Computed values

Calculations on the (10-11) facet of Al2CaGe2 (#164) (slab thickness = 13.0 Å) with PBE yield a mean distance to the nearest neighbour of 2.626 Å, a distance between the film's outermost nuclei of 12.68 Å and a shortest distance between two atoms of 2.464 Å.